Formula, Symmetry, Case, Method, Result
ordered TlCl0.5Br0.5, P4mm, in the unit cell of Cs2ClBr, DFT (LDA), computed band gap E_g 2.0 eV
NiMo2, Fm-3m, -, PET-OMat-S (machine-learned potential), volume 16 A^3/atom